Computed values

Calculations on Mo on Mg's site in MgZn7Se8 (F-43m) (an ordered alloy) with DD-RSH-CAM (remark: less sure for a partly filled d or f shell) yield a double donor level (+/2+) above Ev of 1.12 eV and a double donor level (+/2+) below Ec of 2.08 eV.

With G₀W₀@r2SCAN + r2SCAN+rVV10 relaxation energies, we obtain for Pt_{Bi} in rhombohedral bismuth telluride (R3̄m) (remark: spin-orbit coupling matters here, and is left out; less sure for a partly filled d or f shell; a charge may not be stable; not converged with the cell's size; not checked against measurements) a donor level (0/+) above Ev of 0.64 eV and an acceptor level (-/0) above Ev of 0.65 eV.

With RPBE//r2SCAN+rVV10, we obtain for the reaction C2H5* → C2H5(g) (desorption of a radical) at a surface N adatom on N-adatom-decorated InN(0001)-(2×2) covered with H apart from the reacting site (a neighbouring In bears H, 1.30 nm² cell) (remark: not checked against measurements) a calculated desorption energy of 3.28 eV.

With r2SCAN+rVV10//rev-vdW-DF2, we obtain for solid Sm(diglyme)(hfac)3 (molecular crystal, space group P21/c, 4 formula units per primitive cell, an ordered model of a disordered crystal) (remark: the same calculation in rev-vdW-DF2 missed its lab check on differences between like compounds) an energy of sublimation in the static-lattice approximation of 186.0 kJ mol⁻¹ and an enthalpy of sublimation at 298 K, estimated as the static sublimation energy minus 2RT of 181.0 kJ mol⁻¹.

With ωB97M-V/SMD//B3LYP-D4, we obtain for the transition state in the aqueous cleavage of the Hf-N bond of Hf(OH)3-NH2 (a cluster model of the oxidised surface of a nitride of Hf) by acid hydrolysis with H3O⁺ (3 further explicit waters, etchant at 1 mol/L, hydrolysis; at this point: Hf-N breaks) a bond order (Wiberg) of the Hf–N linkage to the departing fragment of 0.12.

With r2SCAN + T-matrix, we obtain for Cu_{C} in C (carbon) (Fd3̄m) (neutral, 3 unpaired electrons) (remark: not checked against measurements; leaves out scattering by the defect's spin or reorientation) a frequency of the lowest phonon-scattering resonance, sharp or broad, determined from scattering phase shifts of 7.2 THz.

Calculations on a surface As atom (bonded to 3 Ga, and to Ga of the adsorbate; 0.2 Å below the adsorbate-free surface's top heavy atom; one of 2 alike) beside reacted GaEt3 (split into C4H10Ga (on As) and C2H5 (on Ga)) on bare, unpassivated (110) GaAs (coverage 0.74 per nm²) with r2SCAN ΔSCF on r2SCAN+rVV10 geometries (remark: its lab check passed, but had no case like this; other products may be lower) yield an As 3d5/2 relative binding energy (substrate line set to zero) of -0.03 eV, an As 3d5/2 CLS in the initial-state approximation, relative to the substrate peak of -0.17 eV and a ΔBE_final(As 3d5/2) vs. substrate peak of 0.14 eV.

Calculations on an O atom (in C2H6O3P; bonded to P; accepting 2 H bonds from O) of the adsorbed product of the step O-H* + PO(OMe)3 → O-PO(OMe)2* + MeOH on α-cristobalite SiO2(101) with 4.9 single silanols per nm² (coverage 0.61 per nm²) with r2SCAN on r2SCAN+rVV10 geometries (remark: the product may have lower forms) yield a ground-state partial charge on O from Bader analysis of -1.50 e, a QTAIM charge of O in the presence of the core hole, including the hole's charge of -0.83 e and a Bader electrons gained by the adsorbate upon core-hole creation (overestimates the charge transfer) of 0.17.